Computed values

## hydroxylated monoclinic ZrO2 (-111) facet with 4.5 μ-OH groups per nm², Si atom (bonded to 3 C and Cl) of intact adsorbed SiMe3Cl, θ = 0.75 nm⁻²
r²SCAN ΔSCF on r²SCAN+rVV10 geometries results
remark: not checked against measurements; at best metastable, as a reacted form is lower
core-level Si 2p3/2 binding-energy shift (relative to Si bonded to 3 C and Cl in gaseous SiMe3Cl): -0.48 eV
initial-state part of the Si 2p3/2 shift (relative to Si bonded to 3 C and Cl in gaseous SiMe3Cl): 0.54 eV
final-state (screening) part of the Si 2p3/2 shift (relative to Si bonded to 3 C and Cl in gaseous SiMe3Cl): -1.02 eV

## hydroxylated monoclinic HfO2(-111), with 2.3 terminal OH and 2.3 bridging OH per nm², Si atom (bonded to 3 O and C, and to O of the surface) of intact adsorbed SiPh(OMe)3, coverage 0.76 per nm²
r²SCAN ΔSCF on r²SCAN+rVV10 geometries results
remark: not checked against measurements
core-level Si 2p3/2 binding-energy shift (relative to Si bonded to 3 O and C in gaseous SiPh(OMe)3): 0.07 eV
initial-state part of the Si 2p3/2 shift (relative to Si bonded to 3 O and C in gaseous SiPh(OMe)3): 1.34 eV
final-state (screening) part of the Si 2p3/2 shift (relative to Si bonded to 3 O and C in gaseous SiPh(OMe)3): -1.27 eV

## OH-terminated amorphous Al2O3 (7.2 OH nm⁻²), Si atom (in a molecule with no bond to the surface; bonded to 3 C and Cl) of intact adsorbed SiMe3Cl, θ = 0.90 nm⁻²
r²SCAN ΔSCF on r²SCAN+rVV10 geometries results
remark: not checked against measurements; one small patch, and a learned potential made the glass; the surface is metastable, as it has a lower form; at best metastable, as a reacted form is lower
core-level Si 2p3/2 binding-energy shift (relative to Si bonded to 3 C and Cl in gaseous SiMe3Cl): -0.79 eV
initial-state part of the Si 2p3/2 shift (relative to Si bonded to 3 C and Cl in gaseous SiMe3Cl): 0.03 eV
final-state (screening) part of the Si 2p3/2 shift (relative to Si bonded to 3 C and Cl in gaseous SiMe3Cl): -0.82 eV

## (2×2)-O/Ru(0001) (0.25 ML, hcp hollow), Si atom (bonded to N and 3 C) of intact adsorbed SiMe3(NEt2), θ = 0.99 nm⁻²
r²SCAN ΔSCF on r²SCAN+rVV10 geometries results
remark: not checked against measurements; the hole is probably overscreened in this small cell
core-level Si 2p3/2 binding-energy shift (relative to Si bonded to N and 3 C in gaseous SiMe3(NEt2), after adding the adsorbate-free surface's work function): -0.08 eV
final-state (screening) part of the Si 2p3/2 shift (relative to Si bonded to N and 3 C in gaseous SiMe3(NEt2), after adding the adsorbate-free surface's work function): -1.53 eV